At the HSE06+D3 level, monoclinic F3Rn [P21/c] shows a mean distance between the Rn site and its first-shell neighbors of 2.034 Å.